{"compound": "additional He atom in a-Ta₃₆Si₁₄N₅₀", "system": "mean over cells, most stable site half filled in equilibrium with ideal He gas", "method": "PBEsol on rescaled r2SCAN geometries", "remark": "not checked against measurements; a cell of the glass isn't fully settled; the glass itself settled at a site, which makes this unsure; a most stable site has a host atom moved to another place, and a lower one may have been missed; a learned potential made the glass", "log10 of the gas pressure in bar (25 °C)": 17.2, "log10 of the gas pressure in bar (100 °C)": 14.9, "log10 of the gas pressure in bar (400 °C)": 10.9}
{"compound": "an extra O atom in amorphous W64B20N16", "system": "mean over cells, most stable site half filled in equilibrium with ideal triplet O2 gas", "method": "r2SCAN", "remark": "not checked against measurements; a most stable site has a host atom moved to another place, and a lower one may have been missed; a learned potential made the glass", "log10 of the gas pressure in bar (25 °C)": -80.9, "log10 of the gas pressure in bar (100 °C)": -62.7, "log10 of the gas pressure in bar (400 °C)": -30.5}